DFT results

Crystal; Symmetry; System; Method; Remark; Result
amorphous HfO2 with 6.7 F per nm²; -; "surface F atom (bonded to Hf; accepting an H bond from O; 1.6 Å below the adsorbate-free surface's top heavy atom) beside intact adsorbed MeOH, coverage 0.84 per nm²"; r2SCAN on r2SCAN+rVV10 geometries; "one small patch, and a learned potential made the glass; the surface is metastable, as it has a lower form; a bond of the surface opens"; "Bader atomic charge q(F) in the electronic ground state -0.75 e; Bader charge of F with the core hole (hole charge included) 0.01 e"
Si(100)-(2×1) with every dimer capped by one OH and one H, the OH groups aligned on one side of the row; -; "C atom (in a molecule with no bond to the surface; bonded to 3 H and Si; one of 6 alike) of intact adsorbed SiMe3(NHSiMe3), areal coverage of 0.85 per square nanometer"; r2SCAN+rVV10; the surface is metastable, as it has a lower form; "C–H bond length 1.09 Å; C–Si bond length 1.87 Å; height z (z = 0 at the top heavy atom of the adsorbate-free surface) 3.9 Å"
reaction AlH3(N(CH3)3)* → AlH2(N(CH3)3)* + H* on Al/Rh-terminated RhAl(110) precovered with 15.8 Rh per nm²; -; slab cell with a surface area of 1.01 nm²; harmonic transition-state theory on RPBE//rev-vdW-DF2; "an adsorbed state may be short-lived; it may split as it lands; may be too fast, as any rise to the separated fragments isn't counted"; "decadic logarithm of the forward rate coefficient in s⁻¹ at 200 °C 12.6; decadic logarithm of the forward rate coefficient in s⁻¹ at 300 °C 12.7; decadic logarithm of the forward rate coefficient in s⁻¹ at 400 °C 12.8"
argutite (GeO2); -; zinc on the germanium site, net spin moment: 2 μB for charge 0, 1 μB for charge -1, metastable defect configuration for charge 0; DD-r2SCAN; -; "(0/-) thermodynamic transition level above the valence band edge 1.41 eV; (0/-) thermodynamic transition level below the conduction band edge 3.59 eV"
amorphous Al2O3 with a surface F coverage of 7.2 nm⁻²; -; etch step *AlF2 + HF(g) → *AlF2-F + H (on 1 O) (HF splitting its H-F bond), initial bond lengths of the site's one Al: Al–F 1.65 and 1.72 Å, Al–O 1.79 and 1.82 Å, 1.11 nm² surface cell; RPBE//r2SCAN+rVV10; "not checked against measurements; one patch of a glass that a learned potential made; one site of one small amorphous model; the surface is metastable, as it has a lower form"; "energy change on adsorption of the intact reactant (negative if bound) -0.62 eV; product energy minus the sum of the isolated reactant energies -0.51 eV"
RuAl; Pm-3m; Rh randomly substituted for Ru, 50% of Ru sites, equivalent to 25.0 per 100 total lattice sites, no thermal vibrations, isotropic average; LDA + Kubo-Greenwood on PBEsol geometries; -; "ρ_res 12.4 micro-ohm cm; ratio of residual resistivity ρ0 to defect content 0.50 μΩ cm per % of sites"
interstitial O near the interface of amorphous HfO2 on amorphous InGaZnO4; -; 3.2 Å into the amorphous HfO2 from interface 2, bonded to 1 Hf + 1 O at charge +2, bonded to 1 Ga + 2 In + 1 Zn at charge -2, Fermi level at the VBM of amorphous InGaZnO4, against O2 molecules; r²SCAN; "one site in one model; the defect moves or rebonds away from this site; its depth differs with its charge; not checked against measurements"; defect formation energy in charge state -1 2.17 eV
amorphous In-Ga oxide (In:Ga = 1:5); -; O atom (neighbours Ga at 1.83 Å (which has 4 O), Ga at 1.95 Å (5 O), Ga at 2.00 Å (4 O), In at 2.62 Å (6 O)), defect-free, quenched sample 5, 1 eV broadening, energy scale calibrated to ZnO's measured peak; LAK with a full core hole on r2SCAN geometries; "not checked against measurements; a learned potential made the glass"; "O K-edge absorption cross section at the 1st of 3 peaks 1.18 Mb; O K-edge XAS peak cross-section (peak 2 of 3) 0.61 Mb; peak absorption cross section σ_peak at the oxygen K edge (3rd peak out of 3) 0.58 Mb"
amorphous oxide of In and Zn in the atomic ratio 1:1; -; "In atom (bonded to 6 O; 3.78 Å from the defect) at an O vacancy (charge 0; the missing O was bonded to 1 In and 2 Zn; nearest metals In at 1.2 Å, Zn at 1.8 Å, Zn at 1.8 Å, In at 3.4 Å and Zn at 3.5 Å)"; HSE06 on r2SCAN geometries; "such values missed their lab check, which had only other elements; a learned potential made the glass"; C_Q(¹¹⁵In) 151 MHz
CoSi; P213; randomly distributed C interstitials, 6.2 per 100 host sites, ferromagnetic initial configuration; r2SCAN on PBEsol geometries; "the interstitials may not be on their most stable site; a cell changed shape, which a film might not allow; not fully relaxed; this functional tends to overestimate metals' moments"; "mean absolute value of the on-site magnetic moments mi 0.03 Bohr magnetons; maximum absolute atomic magnetic moment 0.76 Bohr magnetons"
H/Ru(0001) (1 ML, fcc hollow); -; "C atom (bonded to 2 H and 2 C; one of 2 alike) of intact adsorbed BuNH2, areal coverage of 0.99 per square nanometer"; r2SCAN ΔSCF on r2SCAN+rVV10 geometries; not checked against measurements; initial-state part of the C 1s shift (relative to C bonded to 2 H and 2 C in gaseous BuNH2, a mean over 2 such atoms, after adding the adsorbate-free surface's work function) 1.08 eV
amorphous oxide of In and Ga in the atomic ratio 3:1; -; "O atom (neighbours Ga at 1.87 Å (which has 4 O), Ga at 1.92 Å (4 O), In at 2.33 Å (6 O), In at 2.34 Å (5 O); 2.58 Å from the defect) at an O vacancy (charge +2; the missing O was bonded to 2 In and 2 Ga; nearest metals Ga at 2.2 Å, Ga at 2.3 Å, In at 2.3 Å, In at 2.4 Å and Ga at 3.6 Å), 1 eV smearing, energy calibration from the experimental ZnO peak position"; LAK with a full core hole on r2SCAN geometries; "such values missed their lab check; a learned potential made the glass"; "O K-edge absorption onset at a cross section of 0.25 Mb 532.33 eV; center of mass of the O K-edge XAS spectrum between 528 and 548 eV 538.69 eV; oxygen K-edge absorption peak energy (1st of 3 peaks) 533.8 eV; energy of the 2nd of 3 maxima in the oxygen K-edge X-ray absorption spectrum 541.0 eV; energy of the 3rd of 3 absorption maxima at the oxygen K edge 547.1 eV"
nitrogen vacancy near the interface of (0001)-oriented GaN with HfO2; -; 1.5 Å into the GaN from interface 1, the Ga face, (0001), of GaN against HfO2, total charge +1, reaction: the N vacancy + H2 → 2 H on its cations; r²SCAN; "one path at one site in one model; the start was held apart, and is no minimum; a doubtful saddle; may include a change elsewhere in the stack; no saddle lies above both ends; more than one step, with one saddle converged; the path dips below its end; only H's modes are counted; not checked against measurements"; "zero-point energy correction to the forward activation energy, with hydrogen 0.000 eV; ΔE_ZPE‡ (forward, D) 0.000 eV; zero-point energy correction to the reverse barrier for hydrogen 0.067 eV; ZPVE correction to the reverse reaction barrier with D 0.048 eV; zero-point energy correction to the reaction energy, with hydrogen -0.067 eV; difference in zero-point energy between products and reactants, with deuterium -0.048 eV"
MoC; P-6m2; vacancy-mediated iron diffusion, substituting for Mo, as a complex with a vacant Mo site; r²SCAN; -; "QTAIM charge of Fe in the ground-state configuration 0.76 e; Fe magnetic moment in the lowest-energy configuration 1.44 Bohr magnetons; relaxation volume Ω_rel of the lowest-energy state -6.1 Å³; d_min(Fe-C) in the lowest-energy configuration 2.04 Å"
bare Si0.5Ge0.5(100) in the p(2×2) buckled-dimer reconstruction; -; Cl atom (bonded to Mo) of intact adsorbed MoO2Cl2, areal coverage of 0.82 per square nanometer; r2SCAN ΔSCF on r2SCAN+rVV10 geometries; "not checked against measurements; one random arrangement of the alloy; at best metastable, as a reacted form is lower; less sure, as electrons probably drifted into a level that the hole pulls down"; "Cl 2p3/2 core-electron binding energy shift (ΔCEBE) relative to Cl bound to Mo in an isolated MoO2Cl2 molecule -3.16 eV; final-state term of ΔBE(Cl 2p3/2) vs. gas-phase MoO2Cl2 (reference Cl bonded to Mo) -2.40 eV"
dissociation of adsorbed H2O2 to adsorbed OOH and H on Rh(111) with 1.9 preadsorbed acetylacetonate ligands per nm²; -; 1.57 nm² cell, acac: acetylacetonate; rev-vdW-DF2; "this method missed its lab check on clean surfaces' barriers; any barrier to entering the layer is left out; only an estimate, as no saddle converged; a reactant or product has no intact minimum; further bonds break past the saddle"; Ea,app (from the gas-phase reactant) -0.30 eV